Calculated properties

Calculations on Mg substituting for Sn in Si2GeSn [P-4m2] (under +2% of biaxial strain in the (001) plane, 12.5% Mg) with GGA-PBEsol (remark: doubtful: the moment doesn't fit the electron count, so bands are partly filled on this k-mesh) yield a calculated gap between filled and empty levels of 0.000 eV.
With GGA-PBEsol, we obtain for an isolated sheet of SnTiSe4 a work function of 5.85 eV.